Simulation summary

optB88-vdW//rev-vdW-DF2 run on cyclo[CH2CH2CH2CHCH] adsorbed on Rh(100) (remark: the same calculation in rev-vdW-DF2 missed its lab check) finished: surface binding energy of the adsorbate, E_b (negative if bound) = -1.51 eV, formation energy with CH4(g) and H2(g) as reference states = 3.29 eV
RPBE//rev-vdW-DF2 run on TaCp(NH) adsorbed on N-terminated ε-TaN(10-11) (remark: the same calculation in rev-vdW-DF2 missed its lab check) finished: formation energy relative to Ta(s), CH4(g), NH3(g) and H2(g) = 4.29 eV
r2SCAN meta-GGA run on amorphous In-Ga-Zn oxide (In:Ga:Zn = 1:4:1), O atom (bonded to 1 In, 2 Ga and 1 Zn at 1.97 to 2.23 Å), defect-free, quenched sample 3 (remark: such values missed their lab check; a learned potential made the glass) finished: ¹⁷O quadrupolar coupling constant C_Q = 1.74 MHz, EFG tensor asymmetry = 0.50
HSE06 ΔSCF on r²SCAN+rVV10 geometries run on β-Si3N4(0001) with 6.0 NH2 and 6.0 NH per nm², Ti atom (in a molecule with no bond to the surface; bonded to 4 N) of intact adsorbed Ti(NMe2)4, coverage 0.67 per nm² (remark: its lab check passed, but had no case like this; its calibration, in a metal, may not carry over; less sure for a transition metal in a compound) finished: binding energy E_b of the titanium 2p3/2 level with respect to the vacuum level of the surface without adsorbates (calibrated to one measured line) = 460.00 eV